| crystal | space group | system | theory | remark | result |
|---|---|---|---|---|---|
| α-cristobalite SiO2(101) surface with 4.9 single silanol groups per nm² | - | Cl atom (in C10H10ClHf; bonded to Hf; accepting 2 H bonds from O) of the adsorbed product of the step O-H* + HfCp2Cl2 → O-Hf(C5H5)2Cl* + HCl, at a coverage of 0.61/nm² | HSE06 ΔSCF on r2SCAN+rVV10 geometries | not checked against measurements; the product may have lower forms | core-level Cl 2p3/2 binding-energy shift (relative to Cl bonded to Hf in gaseous HfCp2Cl2) 0.64 eV |
| dissociative ionization of gaseous RuBr2(CO)4 by electron impact to give RuBr2(CO)3 + CO⁺ + 2 e⁻ | - | - | PBE0-D3(BJ)//ωB97X-D3(BJ) | not checked against measurements | thermodynamic energy threshold E_thr at 0 K 15.25 eV |
| non-crystalline InGaZnO4 formed by cooling at 3 kelvin per picosecond | - | In atom (with a share of the trapped electrons; neighbours O at 2.10, 2.10, 2.14, 2.29 and 2.32 Å; nearest metal Ga at 2.99 Å; 2.0 Å from the defect) at an O vacancy (charge 0; the missing O was bonded to 3 In and 1 Zn; nearest metals In at 1.4 Å, In at 2.0 Å, In at 2.7 Å, Zn at 2.7 Å and Ga at 3.1 Å) | HSE06 ΔSCF on r2SCAN geometries | not checked against measurements; a learned potential made the glass; it may ionize in a larger cell | In 3d XPS binding energy shift vs. the mean over In atoms in the defect-free film -0.85 eV |
| clean Cu(100) | - | ordered monolayer of the alkyne C6H10 (R-C≡CH → RCC* + ½ H2, R = butyl) | r2SCAN+rVV10 on rev-vdW-DF2 geometries | not checked against measurements; a small difference, which magnifies errors | reaction energy per additional molecule as coverage goes from 3.94 to 4.51 nm⁻² (negative if favourable) -1.4 eV; reaction energy per additional molecule as coverage goes from 4.51 to 5.26 nm⁻² (negative if favourable) -1.1 eV |
| wurtzite GaN | P63mc, no. 186 | Ba_Ga defect, charge state -1 | PBEsol (partly with r2SCAN force constants) + T-matrix | not checked against measurements; the defect's scattering is probably a little low; a weak resonance can come from the cell's size; from a small supercell, whose images affect the defect strongly | frequency of resonant phonon scattering 2.2 THz |
| isolated neutral Ti–Sr diatomic system | - | unrestricted formalism, lowest electronic state obtained | scalar-relativistic CCSD(T) | unlike r2SCAN's | number of excess majority-spin electrons at a distance of 1.8 Å 0.00; number of excess majority-spin electrons at a distance of 2 Å 0.00 |
| isolated neutral Ar–Cd diatomic system | - | stationary Cd atom bombarded by Ar at the stated lab energy, classical treatment, repulsive wall only, lowest state found | scalar-relativistic r2SCAN | not checked against measurements; the basis may hold a barely bound electron too tightly | nuclear stopping cross-section Sn(E) at E = 4066 eV 1030 eV Å² |
| dissociative electron ionisation of an isolated BH3(NH3) molecule into BH2(NH3)⁺, atomic hydrogen and 2 outgoing electrons | - | - | B2GP-PLYP-D3(BJ)//ωB97X-D3(BJ) | not checked against measurements | thermodynamic energy threshold E_thr at 0 K 9.81 eV |
| pristine TiN(100) | - | reaction [C4H10O3Si]H* + Ru(EtCp)2 → [C4H10O3Si]Ru(EtCp)* + EtCpH (Ru(EtCp)2 = bis(ethylcyclopentadienyl)ruthenium) at a full inhibitor layer of butyltrihydroxysilane (bound by Si(nBu)(OH)3 → SiC4H11O3* + ½ H2; 5.6 per nm²), 1.78 nm² supercell | optB88-vdW//r2SCAN+rVV10 | not checked against measurements; from a constrained structure, not a true saddle; its electronic state is in doubt | transition-state energy relative to the adsorbed state 8.86 eV |
| Si(100)-(2×1), with one F on each dimer atom | - | Cl atom (bonded to Si of the surface) of reacted AlCl3 (split into AlCl2F (with F from the slab, on F) and Cl (on Si)), coverage 0.85 per nm² | r2SCAN+rVV10 | other products may be lower | interatomic distance of the Cl-Si bond (adsorbate to substrate) 2.10 Å; height above the topmost non-hydrogen atom of the adsorbate-free surface 0.6 Å |
| Al2O3/Al0.25Ga0.75N(0001) interface with a nearby oxygen vacancy | - | amorphous Al2O3 on Al0.25Ga0.75N(0001) (Ga face), interface no. 1, 3.6 Å from the interface into the Al2O3, site with 3 Al nearest neighbours | HSE06 | one site in one model | net spin magnetic moment in charge state 0 0.00 Bohr magnetons; minimum Al–Al distance across the vacancy (q = 0) 2.95 Å |
| AlH2I adsorbed on Al-terminated Al3Ti(110) | - | - | rev-vdW-DF2 | this method missed its lab check on binding energies | harmonic free energy of adsorption at 10 Pa and 200 °C -0.72 eV; harmonic free energy of adsorption at 10 Pa and 300 °C -0.45 eV; harmonic free energy of adsorption at 10 Pa and 400 °C -0.18 eV |